DFT results

Crystal & Symmetry & Method & Remark & Result \\
\hline
Cd3Pt4Zn & I4/mmm & HSE12 & - & theoretical band gap 0.00 eV \\
CaMgSc4In6 & C2/m, no. 12 & DFT (LDA) & doubtful: it includes the strain energy of another functional's geometry & energy of mixing from MgSc2In3 and CaSc2In3 in the Cmmm structure 13.99 meV/atom \\
Y2MgAl & P4/mmm & hybrid DFT (HSE06) & - & bulk modulus 54 GPa \\
RuB & P-6m2, no. 187 & PET-OMAD-S (machine-learned potential) & - & elastic constant C44 153.8 GPa; Poisson's ratio (Hill average) 0.270; longitudinal speed of sound in a polycrystal 7.453 km/s; transverse speed of sound in a polycrystal 4.181 km/s; elastic Debye temperature 645.1 K \\